Computed values

the gas-phase dissociation AsH2(SiMe3)⁺ → AsH2 + SiMe3⁺ was studied in ωB97M-V//ωB97X-D3(BJ) (remark: not checked against measurements), where its dissociation energy at 0 K equals 0.92 eV.

Within ωB97M-V//ωB97X-D3(BJ), the gas-phase dissociation InMe2(AsH3)⁺ → InMe2⁺ + AsH3 (remark: not checked against measurements) is found to have a dissociation energy at 0 K of 0.68 eV.

the reaction AsH2(SH)⁺(g) → AsH(SH)⁺(g) + H(g) was studied in ωB97M-V//ωB97X-D3(BJ) (remark: not checked against measurements), where its dissociation energy at 0 K equals 1.75 eV.

the dissociation of CCl2⁻ into CCl⁻ and Cl in the gas phase was studied in ωB97M-V//ωB97X-D3(BJ) (remark: not checked against measurements), where its dissociation energy at 0 K equals 3.72 eV.

Within ωB97M-V//ωB97X-D3(BJ), the unimolecular decomposition PFBr2⁻ → F⁻ + PBr2 in vacuum (remark: not checked against measurements) is found to have a dissociation energy at 0 K of 3.04 eV.

the reaction RuH(CO)2⁺(g) → Ru(CO)2⁺(g) + H(g) was studied in ωB97M-V//ωB97X-D3(BJ) (remark: not checked against measurements), where its dissociation energy at 0 K equals 2.68 eV.

H2O loss from the weakly bound gas-phase complex NiCl2(OH2)⁻ to give NiCl2⁻ was studied in ωB97M-V//ωB97X-D3(BJ) (remark: not checked against measurements), where its dissociation energy at 0 K equals 0.37 eV.

bond cleavage in the gas-phase Te(NH2) anion yielding neutral Te and the NH2 anion was studied in ωB97M-V//ωB97X-D3(BJ) (remark: not checked against measurements), where its dissociation energy at 0 K equals 3.11 eV.

the gas-phase dissociation Zr(OEt)⁺ → Zr⁺ + OEt was studied in ωB97M-V//ωB97X-D3(BJ) (remark: not checked against measurements; an atom's spin-orbit lowering may be too small; a structure keeps a stray imaginary mode), where its dissociation energy at 0 K equals 5.33 eV.

Within ωB97M-V//ωB97X-D3(BJ), the unimolecular decomposition CoOCl⁻ → O⁻ + CoCl in vacuum (remark: not checked against measurements; unsure, as CCSD(T) disagrees) is found to have a dissociation energy at 0 K of 5.33 eV.

the gas-phase dissociation Sb(NMe2)2⁺ → Sb(NMe2) + NMe2⁺ was studied in ωB97M-V//ωB97X-D3(BJ) (remark: not checked against measurements; a ground state's spin is unsure; the ion is taken intact, though it has a lower isomer), where its dissociation energy at 0 K equals 4.83 eV.

the gas-phase dissociation c-C4F7⁺ → C4F6 (SMILES FC1(F)[C]C(F)(F)C1(F)F) + F⁺ (parent molecule: heptafluorocyclobutyl radical) was studied in ωB97M-V//ωB97X-D3(BJ) (remark: not checked against measurements), where its dissociation energy at 0 K equals 12.69 eV.

the unimolecular decomposition of the isolated Zn(OH)2 cation to Zn(OH) + OH⁺ was studied in ωB97M-V//ωB97X-D3(BJ) (remark: not checked against measurements), where its dissociation energy at 0 K equals 6.29 eV.

Within ωB97M-V//ωB97X-D3(BJ), loss of F⁺ from gas-phase NiF(OH)⁺ leaving neutral Ni(OH) (remark: not checked against measurements) is found to have a dissociation energy at 0 K of 11.45 eV.

Within ωB97M-V//ωB97X-D3(BJ), the unimolecular decomposition SbS2⁻ → S⁻ + SbS in vacuum (remark: not checked against measurements) is found to have a dissociation energy at 0 K of 3.70 eV.

the gas-phase dissociation Sn(iPr)(NMe2)⁺ → Sn(iPr) + NMe2⁺ was studied in ωB97M-V//ωB97X-D3(BJ) (remark: not checked against measurements; a ground state's spin is unsure; the ion is taken intact, though it has a lower isomer), where its dissociation energy at 0 K equals 4.27 eV.

the dissociation of gaseous C6F14⁺ into isomerized CF3CFCF2CF2CF2CF3⁺ and atomic F (parent molecule: perfluorohexane) was studied in ωB97M-V//ωB97X-D3(BJ) (remark: not checked against measurements), where its dissociation energy at 0 K equals 2.53 eV.

Within ωB97M-V//ωB97X-D3(BJ), the reaction BeCl2⁺(g) → BeCl⁺(g) + Cl(g) (remark: not checked against measurements) is found to have a dissociation energy at 0 K of 2.03 eV.

Within ωB97M-V//ωB97X-D3(BJ), the reaction MoFCl3⁺(g) → MoFCl2⁺(g) + Cl(g) (remark: not checked against measurements) is found to have a dissociation energy at 0 K of 3.36 eV.

the gas-phase dissociation nPrSH⁻ (in loosely held pieces) → CH3CH2CH2S + H⁻ (parent molecule: 1-propanethiol) was studied in ωB97M-V//ωB97X-D3(BJ) (remark: not checked against measurements; the ion is at best metastable), where its dissociation energy at 0 K equals 2.24 eV.

Within ωB97M-V//ωB97X-D3(BJ), the gas-phase dissociation GeH2Et⁻ → GeHEt⁻ + H (remark: not checked against measurements) is found to have a dissociation energy at 0 K of 3.03 eV.

Within ωB97M-V//ωB97X-D3(BJ), the dissociation of SOCl⁻ into SO⁻ and Cl in the gas phase (remark: not checked against measurements; a ground state's spin is unsure) is found to have a dissociation energy at 0 K of 3.06 eV.

Within ωB97M-V//ωB97X-D3(BJ), the gas-phase dissociation InMeEt⁺ → InEt + CH3⁺ (remark: not checked against measurements) is found to have a dissociation energy at 0 K of 5.16 eV.

Within ωB97M-V//ωB97X-D3(BJ), the gas-phase dissociation Sb(vinyl)⁺ → Sb + C2H3⁺ (remark: not checked against measurements) is found to have a dissociation energy at 0 K of 3.18 eV.